First-principles data

formula; case; functional; remark; result
YAG (yttrium aluminum garnet); C_Y; r2SCAN meta-GGA; -; "distance from the C atom to its nearest neighbour, O (charge -2) 1.34 Å; displacement of the C atom from the lattice site (charge -2) 1.24 Å; distance from the C atom to its nearest neighbour, O (charge -3) 1.51 Å; displacement of the C atom from the lattice site (charge -3) 1.19 Å"
amorphous SiO2 with a surface OH concentration of 4.1 per nm²; reaction O-H* + SiH3(NSi2H6) → O-SiH3* + disilazane (first ligand exchange), surface supercell of 1.45 nm²; HSE06-D3(BJ)//r2SCAN+rVV10; "r2SCAN+rVV10 missed its lab check on barriers; one patch of a glass that a learned potential made"; "activation barrier (from the adsorbed state) 0.72 eV; transition-state energy (relative to the separated reactants) -0.16 eV; reverse barrier (from the adsorbed products) 0.97 eV; overall barrier (largest rise from any state to a later one, desorption included) 0.72 eV"
elementary step CHOH* + * → HCO* + H* on Ru(10-11); -; rev-vdW-DF2; -; "O-H distance in the transition state (breaking bond) 1.30 Å; magnitude of the transition state's imaginary frequency (rigid slab) 1323 cm-1; net Bader charge on the adsorbate in the transition state -0.56 e; zero-point correction to the forward barrier -0.21 eV"
the gas-phase reaction cyclo[CH(CH3)CH2CH2CH2CH2CH2] → cyclo[C(CH3)CH2CH2CH2CH2CH2] + H; -; rev-vdW-DF2//PBE0-D3(BJ); not checked against measurements; reaction enthalpy at 298 K 394.2 kJ/mol
CoCp2 adsorbed on fluorinated α-Al2O3(0001), with 15.3 bridging F per nm²; adsorbed without dissociation, 0.73/nm²; rev-vdW-DF2//r2SCAN+rVV10; not checked against measurements; adsorption energy (negative if bound) -0.34 eV
amorphous InGaZnO4 of low density (4.75 g/cm³); "Ga atom (bonded to 4 O; 3.96 Å from the defect) at an O vacancy (charge +2; the missing O was bonded to 2 In and 1 Ga; nearest metals In at 1.9 Å, In at 2.5 Å, Ga at 2.7 Å, Ga at 3.4 Å and In at 3.8 Å)"; r2SCAN meta-GGA; "not checked against measurements; a learned potential made the glass; without the cell's charged background, about 0.2 eV higher per unit of positive charge; with the core hole its sign may differ"; "initial-state Ga 1s binding-energy shift (relative to its element's mean in the defect-free film) 0.53 eV; initial-state Ga 1s binding-energy shift (relative to the same atom without the defect) 0.33 eV"
BuSH adsorbed on bare NiSi(010), in the setting Pnma, whose b is the shortest axis; coverage 0.89 per nm², reacted: split into C4H9S (on Si) and H (on Si), 1 S-H bond opened; rev-vdW-DF2; "not checked against measurements; the thin slab distorts; the surface is metastable, as it has a lower form; other products may be lower"; reactive adsorption energy from the gas (negative if exothermic) -2.25 eV
an adlayer of CH on Si-terminated MnP-type RhSi(011) (axes b < a < c); 1.58 nm² cell; rev-vdW-DF2; the surface itself rearranges; "work function (12.0 per nm²) 4.22 eV; mean Bader charge per adsorbate (12.0 per nm²) -1.26 e; work function (12.6 per nm²) 4.14 eV; mean Bader charge per adsorbate (12.6 per nm²) -1.21 e"
Fe adatom on suspended single-layer 1H-MoS2 with a single Nb_Mo substitution; -; HSE06+rVV10 on r2SCAN+rVV10 geometries; "not checked against measurements; the path crosses beside the opening"; barrier to pass through the sheet from where it lands 3.08 eV
reaction Ti(N(CH3)2)(NH2)* → Ti(HN(CH3)2)(NH)* on N/Ti-terminated TiN(100); -; optB88-vdW//rev-vdW-DF2; the same calculation in rev-vdW-DF2 missed its lab check; activation barrier from the adsorbed reactant 2.27 eV
amorphous indium gallium zinc oxide with an atomic ratio of In:Ga:Zn = 3:2:1; O atom (bonded to 2 In and 2 Ga at 2.04 to 2.20 Å), melt-quench model no. 2, without defects; r2SCAN with semicore states; "such values missed their lab check; a learned potential made the glass"; quadrupole coupling C_Q of ¹⁷O -2.39 MHz
amorphous HfO2 with 6.7×10¹⁴ F atoms/cm²; reaction Hf(C2H5)2* + F* + Zn(C2H5)2(g) → Hf(C2H5)3* + ZnF(C2H5)(g) at a top Hf atom (originally bonded to 5 F and 1 O), cell area 1.19 nm²; RPBE//r2SCAN+rVV10; "not checked against measurements; a state may be metastable; one patch of a glass that a learned potential made; the surface is metastable, as it has a lower form"; reaction energy of the ligand's uptake 1.92 eV